DFT results

| Compound | Space group | Case | Theory | ρλ along the c-axis [10⁻¹⁶ Ω m²] |
|---|---|---|---|---|
| ScHfAl | P4/nmm | on the lattice of ScHfSn | PBEsol | 25.60 |